Calculated properties

With PBEsol, we obtain for a germanium-for-silicon substitution in Mn3Si (space group #123) (1 in 8) a unit-cell edge length a of 3.951 Å, a c of 2.758 Å, a mean dopant-site bond length (CN = 8) of 2.433 Å and a change in average atomic volume of 1.032 %.
With HSE06, we obtain for TiNi6Ge (space group #123) an average DOS within approximately ±0.4 eV of the Fermi level of 0.263 states/eV per atom.
With r2SCAN, we obtain for Pb substituting for Mn in rock-salt MnN (space group Fm-3m) (1 in 16) (remark: not the ground state; doubtful) a total magnetization of the cell of 56.81 μ_B.
Calculations on Ag substituting for Cu in V2CuAl (space group P4/mmm) (1 in 8) with LDA yield an average DOS within approximately ±0.4 eV of the Fermi level of 0.871 states/eV per atom.
Calculations on Pb4Sn4Se2Te3S3 (space group #12) with CAM-B3LYP (remark: doubtful: the cell and its end members may not have kept one structure) yield a formation energy referenced to the Cmmm phases of Pb2Sn2SeTe3 and Pb2Sn2SeS3 of 21.71 meV per atom.
With rev-vdW-DF2, we obtain for a chlorine-for-iodine substitution in RbH2SeI (space group #51) (12.5% Cl) a computed maximum bandgap in the neighbourhood of the Fermi energy of 3.282 eV and a computed electronic gap between occupied and empty levels of 3.282 eV.
With LDA, we obtain for beta-MoGe2 (space group #139) an average DOS within approximately ±0.4 eV of the Fermi level of 0.265 states/eV per atom.
With HSE06, we obtain for a molybdenum-for-scandium substitution in NiAs-type ScTe (1 in 24) an energy of substitution of 3.49 eV.
Calculations on the (100) surface of MgHg4SeTe4 (space group #44) (4.6 Å film) with PBEsol yield a surface energy per unit area of 0.17 J m⁻².
With TASK, we obtain for SrPdSb (space group #187) an average DOS within approximately ±0.2 eV of the Fermi level of 0.466 states/eV per atom and a mean magnitude of the group velocity on the Fermi surface of 6.637 10⁵ m/s.
With r2SCAN, we obtain for a gold-for-ruthenium substitution in RuRhPt2Al4 (space group #99) (1 in 4) a unit-cell edge length a of 3.094 Å, a c of 11.64 Å, a mean dopant-site bond length (CN = 8) of 2.687 Å and a change in average atomic volume of 1.204 %.
Calculations on a neutral selenium vacancy (site 1 of 5) in Hf3Ti2Se10 (space group #164) (45-atom cell, from the pure elements) with rVV10 yield a defect formation energy of 3.40 eV.
With r2SCAN, we obtain for a bromine-for-selenium substitution (next to 2 Au and 1 Mn) in MnAuSe4 (space group #10) (25% Br) an average DOS within approximately ±0.4 eV of the Fermi level of 0.426 states/eV per atom, a spin polarization around the Fermi energy of 23.55 %, a total magnetization of the cell of 2.691 μ_B and a maximum atom-resolved spin moment of 3.202 μ_B.
Calculations on AgZn2GaSe4 (space group #42) with LDA yield a computed band-gap energy of 0.50 eV.
Calculations on Mg2Zr2Zn (space group #139) with PBEsol (remark: without LO-TO splitting) yield a top zone-centre optical mode of 259 1/cm.
With HSE12s, we obtain for the (101) surface of TaPt (space group P4/mmm) (13.8 Å film) (remark: doubtful: it includes the strain energy of another functional's geometry) a surface energy per unit area of 2.50 J m⁻².